First-principles data

With ωB97M-V//ωB97X-D3(BJ), we obtain for the gas-phase DEA reaction Si2H6 + e⁻ → Si2H5⁻ + H (remark: not checked against measurements) a thermochemical threshold E_th(0 K) of 1.91 eV.

Calculations on the gas-phase dissociative ionization e⁻ + 4-NCC6H4NH2 → C6H6N⁺ (SMILES Nc1cc[c]cc1) + CN + 2 e⁻ (parent molecule: 4-aminobenzonitrile) with B2GP-PLYP-D3(BJ)//ωB97X-D3(BJ) (remark: this method's mean absolute error is over its lab check's limit) yield a thermochemical threshold E_th(0 K) of 13.79 eV.

Calculations on dissociative ionization of gas-phase AsFCl by electron impact to give AsF⁺ + Cl + 2e⁻ with r2SCAN-D4//ωB97X-D3(BJ) (remark: not checked against measurements) yield a thermochemical threshold E_th(0 K) of 12.87 eV.

With r2SCAN-D4//ωB97X-D3(BJ), we obtain for the gas-phase ion-pair formation e⁻ + HfF(NMe2)3 → HfF(NMe2)2⁺ + NMe2⁻ + e⁻ (remark: not checked against measurements) a thermochemical threshold E_th(0 K) of 9.45 eV.

With r2SCAN-D4//ωB97X-D3(BJ), we obtain for dissociative ionization of gas-phase TiH2Cl by electron impact to give TiHCl⁺ + H + 2e⁻ (remark: not checked against measurements) a thermochemical threshold E_th(0 K) of 10.27 eV.

With PBE0-D3(BJ)//ωB97X-D3(BJ), we obtain for the gas-phase ion-pair formation e⁻ + AlHF2 → AlHF⁺ + F⁻ + e⁻ (remark: not checked against measurements) a thermochemical threshold E_th(0 K) of 11.14 eV.

With ωB97M-V//ωB97X-D3(BJ), we obtain for the gas-phase dissociative electron attachment e⁻ + Ti(CF3)(OMe)3 → Ti(OMe)3 + CF3⁻ (remark: not checked against measurements) a thermochemical threshold E_th(0 K) of 0.75 eV.

With PBE0-D3(BJ)//ωB97X-D3(BJ), we obtain for the gas-phase electron-impact dissociative ionization TaF4(OH) + e⁻ → OH⁺ + TaF4 + 2e⁻ (remark: not checked against measurements) a thermochemical threshold E_th(0 K) of 17.85 eV.

With PBE0-D3(BJ)//ωB97X-D3(BJ), we obtain for dissociative ionization of gaseous IrF6 into IrF5 + F⁺ + 2 e⁻ by electron impact (remark: not checked against measurements; includes a large, rough spin-orbit shift) a thermochemical threshold E_th(0 K) of 20.51 eV.

With CCSD(T)//ωB97X-D3(BJ), we obtain for dissociative ionization of gaseous GeBr2 into GeBr + Br⁺ + 2 e⁻ by electron impact (remark: not checked against measurements) a thermochemical threshold E_th(0 K) of 15.04 eV.

With B2GP-PLYP-D3(BJ)//ωB97X-D3(BJ), we obtain for the gas-phase dissociative electron attachment e⁻ + TeO2(OH) → TeO(OH) + O⁻ (remark: not checked against measurements) a thermochemical threshold E_th(0 K) of 1.02 eV.

Calculations on the gas-phase dissociative electron attachment e⁻ + Si(NH2)(NMe2)3 → Si(NH2)(NMe2)2⁻ + NMe2 with ωB97M-V//ωB97X-D3(BJ) (remark: not checked against measurements) yield a thermochemical threshold E_th(0 K) of 3.25 eV.